Calculations on Tl6Ba6Hf4IrTa7O36 (P-3m1) with r2SCAN meta-GGA yield a volume of 14 Å³ per atom.
Calculations on Co6RhPt (No. 123) with r2SCAN meta-GGA yield a volume of 12 Å³ per atom.
Calculations on KVH3 (No. 221) with r2SCAN+rVV10 yield a volume of 12 Å³ per atom.
With r2SCAN meta-GGA, we obtain for SrZrSi (No. 129) a volume of 27 Å³ per atom.
With r2SCAN meta-GGA, we obtain for ZrMoSi (Pnma) a volume of 17 Å³ per atom.
Calculations on WP2Se7 (No. 5) with r2SCAN+rVV10 yield a volume of 27 Å³ per atom.
Calculations on MgW2CoP4 (P-6m2) with r2SCAN+rVV10 yield a volume of 15 Å³ per atom.
Calculations on VMn2Bi3 (R-3c) with r2SCAN+rVV10 yield a volume of 24 Å³ per atom.
Calculations on NaGaTe2 (Pna21) with r2SCANh yield a volume of 34 Å³ per atom.
Calculations on FeCo2Pd3 (P-3m1) with r2SCAN meta-GGA yield a volume of 13 Å³ per atom.
Calculations on MgNpRuO6 (No. 47) with r2SCAN meta-GGA yield a volume of 15 Å³ per atom.
Calculations on SrFe5OsO11 (No. 62) with r2SCAN+U yield a volume of 11 Å³ per atom.
Calculations on MgCoPdO3 (No. 15) with r2SCAN+U yield a volume of 10 Å³ per atom.
With r2SCAN meta-GGA, we obtain for Sr2Ga3Si4 (C2/m) a volume of 23 Å³ per atom.
Calculations on Li3BaSr2Bi3 (No. 193) with r2SCAN+rVV10 yield a volume of 30 Å³ per atom.
Calculations on Ta2TcC2 (No. 129) with r2SCAN meta-GGA yield a volume of 12 Å³ per atom.